Calculated properties

thermal ALD of TiSi on Si-terminated TiSi(210) (setting with b < c < a) by sequential exposure to Ti(N(CH3)2)4 and then SiH3Cl, doses: 10 Pa for 2 s then 100 Pa for 10 s, with 5 s purges by a mean-field microkinetic model on optB88-vdW//rev-vdW-DF2 (worse than guessing on published processes) (remark: this model missed its lab check; growth from the precursor alone may be false; the model has no sink for the precursor's carbon, so any that stays limits growth; saturation is unsure, as dense layers rebuild the surface; no growth of TiSi, with solid SiC favoured; that may be false, as this functional puts deposition too far uphill) -> net growth per cycle (GPC) of Si at 100 °C 0.00 atoms/nm², net growth per cycle (GPC) of Ti at 100 °C 0.00 atoms/nm², net growth per cycle (GPC) of Si at 200 °C 0.28 atoms/nm², net growth per cycle (GPC) of Ti at 200 °C 0.14 atoms/nm²
TiSi2 deposited by thermal ALD (TiI4 pulse, then Si2Cl6 pulse, then H2 pulse) on Si/Ti-terminated C54-TiSi2(131) (axes a < b < c), doses: 10 Pa for 2 s then 100 Pa for 10 s then 100 Pa for 10 s, with 5 s purges by a mean-field microkinetic model on optB88-vdW//rev-vdW-DF2 (worse than guessing on published processes) (remark: this model missed its lab check; no growth of TiSi2; that may be false, as this functional puts deposition too far uphill) -> net growth per cycle (GPC) of Si at 100 °C 0.00 atoms/nm², net growth per cycle (GPC) of Ti at 100 °C 0.00 atoms/nm², net growth per cycle (GPC) of Si at 200 °C 0.00 atoms/nm², net growth per cycle (GPC) of Ti at 200 °C 0.00 atoms/nm², net growth per cycle (GPC) of Si at 300 °C 0.019 atoms/nm², net growth per cycle (GPC) of Ti at 300 °C 0.019 atoms/nm²
thermal ALD of ZrSi2 on Si-terminated ZrSi2(021) (axes c < a < b) from ZrCp2Cl2, then Si2H6, doses: 10 Pa for 2 s then 100 Pa for 10 s, with 5 s purges by a mean-field microkinetic model on rev-vdW-DF2 (worse than guessing on published processes) (remark: this model missed its lab check; the model has no sink for the precursor's carbon, so any that stays limits growth; no growth of ZrSi2, with solid SiC favoured; that may be false, as this functional puts deposition too far uphill) -> net growth per cycle (GPC) of Si at 100 °C 0.00 atoms/nm², net growth per cycle (GPC) of Zr at 100 °C 0.00 atoms/nm², net growth per cycle (GPC) of Si at 200 °C 0.00 atoms/nm², net growth per cycle (GPC) of Zr at 200 °C 0.00 atoms/nm², net growth per cycle (GPC) of Si at 300 °C 0.00 atoms/nm², net growth per cycle (GPC) of Zr at 300 °C 0.00 atoms/nm²
thermal Ni2Si ALD with the precursor Ni(PF3)4 followed by the co-reactant SiH2I2 on nickel-terminated δ-phase Ni2Si(100) (lattice constants b < a < c), doses: 10 Pa for 2 s then 100 Pa for 10 s, with 5 s purges by a mean-field microkinetic model on r²SCAN+rVV10//rev-vdW-DF2 (worse than guessing on published processes) (remark: this model missed its lab check; growth from the precursor alone may be false; some by-products' volatility is assumed; saturation is unsure, as dense layers rebuild the surface; unlimited, CVD-like growth from an endless supply of gas, off the film's composition; not yet steady) -> net growth per cycle (GPC) of Si at 300 °C 2.5 atoms/nm²
Ti5Si3-on-Ti5Si3(0001) thermal ALD (Si/Ti-terminated starting surface, TiI4 pulse then Si2H6 pulse), doses: 10 Pa for 2 s then 100 Pa for 10 s, with 5 s purges by a mean-field microkinetic model on RPBE//rev-vdW-DF2 (worse than guessing on published processes) (remark: this model missed its lab check; some by-products' volatility is assumed; self-limited growth, off the film's composition) -> net growth per cycle (GPC) of Si at 200 °C 2.4 atoms/nm², net growth per cycle (GPC) of Ti at 200 °C 1.2 atoms/nm²
thermal ALD of RhSi on Si-terminated MnP-type RhSi(011) (axes b < a < c) from Rh(CH2CHCH2)(CO)2, then Si2H6, doses: 10 Pa for 2 s then 100 Pa for 10 s, with 5 s purges by a mean-field microkinetic model on RPBE//rev-vdW-DF2 (worse than guessing on published processes) (remark: this model missed its lab check; growth from the precursor alone may be false; the model has no sink for the precursor's carbon, so any that stays limits growth; unlimited, CVD-like growth from an endless supply of gas, with solid C favoured) -> net growth per cycle (GPC) of Si at 300 °C 11 atoms/nm²
thermal ALD of IrSi on Si-terminated IrSi(011) (axes b < a < c) from Ir(EtCp)(cod), then SiHCl3, then H2, doses: 10 Pa for 2 s then 100 Pa for 10 s then 100 Pa for 10 s, with 5 s purges, cod: 1,5-cyclooctadiene by a mean-field microkinetic model on RPBE//rev-vdW-DF2 (worse than guessing on published processes) (remark: this model missed its lab check; growth from the precursor alone may be false; the model has no sink for the precursor's carbon, so any that stays limits growth; some by-products' volatility is assumed; no growth of IrSi; that may be false, as this functional puts deposition too far uphill; not yet steady) -> net growth per cycle (GPC) of Si at 400 °C 0.0052 atoms/nm²
thermal CoSi2 ALD on Si-terminated CoSi2(111) with the β-diketonate precursor Co(acac)2 pulsed before the co-reactant Si2H6, doses: 10 Pa for 2 s then 100 Pa for 10 s, with 5 s purges, acac: acetylacetonate by a mean-field microkinetic model on optB88-vdW//rev-vdW-DF2 (worse than guessing on published processes) (remark: this model missed its lab check; growth from the precursor alone may be false; the model has no sink for the precursor's carbon, so any that stays limits growth; saturation is unsure, as dense layers rebuild the surface; no growth of CoSi2, with solid SiO2 favoured; that may be false, as this functional puts deposition too far uphill) -> net growth per cycle (GPC) of Si at 400 °C 0.00 atoms/nm²